Simulation summary

compound & space group & functional & remark & result \\
\hline
SrAuP & P-6m2 & GGA-PBEsol & - & average volume per atom 22.6 Å³ per atom \\
ScInO3 & Pmn21 & GGA-PBEsol & doubtful: the cell and its end members may not have kept one structure & mixing enthalpy with respect to Pnma Sc2O3 and Pnma In2O3 24.87 meV per atom \\